Simulation summary

GGA-PBE gives Cs₂SnPbI₆ (P4/m) a density of 4.507 g/cm³, a mean distance to the nearest neighbour of 3.351 Å, a mean distance from Sn to its 6 nearest neighbours of 3.191 Å and a mean distance from Pb to its 6 nearest neighbours of 3.231 Å. GGA-PBEsol gives the (0001) surface of ω-titanium (4.7 Å slab) a density of states within about 0.2 eV of the Fermi level of 1.746 states/eV per atom. SevenNet-l3i5 (machine-learned potential) gives Ir₂RuFe₆Ni₃ (Cmmm) an energy of formation of 0.0 eV per atom. GGA-PBEsol predicts that the V_Sc (q = 0) defect (site 1 of 4) in ordered Sc₀.₈₇₅Al₀.₁₂₅N (C2/m) (32-atom host supercell, chemical potentials taken from the elemental phases) has a defect formation energy of 9.7 eV. PBE+D3(BJ) gives the Bi_Te (q = 0) defect in bismuth tellurium chloride (P6₃mc) ((0001) biaxial strain ε = -1% (indexed on the ordered crystal's axes), 24 atoms per cell) (remark: doubtful) a net spin moment of the cell of 0.445 μB and a largest spin moment on one atom of 0.110 μB. PBEsol+D3(BJ) predicts that P substituting for O (next to 1 Ga and 3 In) in GaZnInO4 (R3m) (1 in 16) (remark: doubtful: it includes the strain energy of another functional's geometry) has a substitution energy of 6.5 eV. r²SCAN predicts that a 2D sheet of diantimony triselenide has an electron affinity of 4.3 eV. MACE-MPA-0 (machine-learned potential) predicts that Zn₂Sn₂GeO₈ (C2/m) has a volume of 14 Å³ per atom. LDA predicts that the Cu_Zn defect in ordered Mg₀.₅Zn₀.₅O (R-3m) (1 in every 7 substituted) has a lattice constant a of 2.972 Å, a lattice constant c of 14.42 Å, a mean distance from the doped site to its 6 nearest neighbours of 2.113 Å and a change in volume per atom of -0.272 %. PBEsol+D3 predicts that Ge3Sn2SiN8 (Pm) has a mean electron mass of 0.23 electron masses. GGA-PBE gives the (110) surface of CsCl-type TiOs (10.8 Å slab) a density of states within about 0.2 eV of the Fermi level of 0.625 states/eV per atom. GGA-PBEsol predicts that MnFeNi₂Pt₄ (I4/mmm) has a density of 15.76 g/cm³, a mean distance to the nearest neighbour of 2.641 Å, a lattice constant a of 5.392 Å, a lattice constant c of 7.310 Å, a mean distance from Ni to its 12 nearest neighbours of 2.659 Å and a mean distance from Pt to its 12 nearest neighbours of 2.659 Å.